Nb2O2F3 (space group C2/c) by r2SCAN => C44 127 GPa, C55 48.2 GPa, C66 38.7 GPa, C15 14.7 GPa, C25 -33.2 GPa, C35 -31.2 GPa